Computed values

According to PBE, AgAuF6 [P42/mcm] has a magnetic moment of 0.00 Bohr magnetons per atom.
At the r2SCAN level, Sr2ScPaO6 [I4/m] shows a magnetic moment of 0.00 Bohr magnetons per atom.
At the HSE06 level, monoclinic LuO(OH) (lutetium oxyhydroxide) [No. 14] shows a magnetic moment of 0.00 Bohr magnetons per atom.
At the r2SCAN+rVV10 level, LuOF [P42/mmc] shows a magnetic moment of 0.00 Bohr magnetons per atom.